First-principles data

Within r²SCAN, BiPdO4 [Cmmm] is found to have an E$_{form}$ of -0.71 eV/atom.
Within r²SCAN+U, AuTa$_{16}$Mo$_7$O$_{48}$ [P-1] is found to have an E$_{form}$ of -2.69 eV/atom.
Within r²SCAN, LiGaGe$_3$P$_4$ [P2$_1$/m] is found to have an E$_{form}$ of -0.22 eV/atom.
dehydrated dioptase (copper metasilicate) was studied in r²SCAN+U+rVV10, where its E$_{form}$ equals -2.12 eV/atom.